DFT results

Calculations on the aqueous cleavage of the Si-O bond of Si(OH)2-O in the ring Si(OH)2O(SiH2O)4 (a cluster model of SiO2) by OH⁻ (3 further explicit waters, etchant at 1 mol/L, associative path) with ωB97M-V/SMD//B3LYP-D4 (remark: this method missed its lab check) yield a relative electronic energy of the pre-reactive complex (separated reactants set to zero) of -98.3 kJ/mol, a TS1 electronic energy relative to infinitely separated reactants (Si-O bond forming, H transferring) of -45.1 kJ/mol, an electronic energy of the intermediate adduct with respect to the isolated reactants of -97.8 kJ/mol, an Eel(TS2, Si–O cleavage) − Eel(separated reactants) of -61.4 kJ/mol and an electronic energy of the product complex relative to the isolated reactants of -101.7 kJ/mol.
With ωB97M-V/SMD//B3LYP-D4, we obtain for the aqueous etch step in which water, assisted by NH3, cleaves the Si-Si bond of the Si cluster model Si(SiH3)2(OH)-SiH3 (3 added explicit waters, c(etchant) = 1 mol/L, along the associative path) (remark: this method missed its lab check) a relative electronic energy of the pre-reactive complex (separated reactants set to zero) of -46.4 kJ/mol, a TS1 electronic energy relative to infinitely separated reactants (Si-O bond forming, H transferring) of 8.8 kJ/mol, an electronic energy of intermediate 1 (adduct) referenced to the infinitely separated reactants of -19.8 kJ/mol, an electronic energy of the bond-cleaved second intermediate (new substituent at the center) measured from the reactants at infinite separation of -25.7 kJ/mol, a relative electronic energy of TS3 (H transfer, separated reactants set to zero) of -13.7 kJ/mol and an electronic energy of the product complex relative to the isolated reactants of -124.4 kJ/mol.
With ωB97M-V/SMD//B3LYP-D4, we obtain for the breaking of the Si-N bond by HF2⁻(aq) in SiN_x modeled as the cluster SiH(OH)2-NHSiH3 (3 added explicit waters, c(etchant) = 1 mol/L, along the associative path) (remark: this method missed its lab check) a relative electronic energy of the pre-reactive complex (separated reactants set to zero) of -54.8 kJ/mol, an electronic energy of the first transition state (Si-F bond formation) relative to the separated reactants of -25.4 kJ/mol, an electronic energy of intermediate 1 (adduct) referenced to the infinitely separated reactants of -42.1 kJ/mol, a ΔE(TS2, 2 H transfers) relative to separated reactants of -19.3 kJ/mol, a relative electronic energy of the second intermediate (adduct, separated reactants set to zero) of -81.8 kJ/mol and a relative electronic energy of TS3 (Si-N scission, separated reactants set to zero) of -69.6 kJ/mol.
With ωB97M-V/SMD//B3LYP-D4, we obtain for the wet chemical oxidation of the Ge-Sn bond in GeSn (cluster model GeH2(OH)-SnH3) by aqueous H2O2 (3 additional explicit water molecules, 1 M etchant, single-step oxidation) (remark: this method missed its lab check) a relative electronic energy of the pre-reactive complex (separated reactants set to zero) of -37.8 kJ/mol and an electronic energy of the product complex relative to the isolated reactants of -403.4 kJ/mol.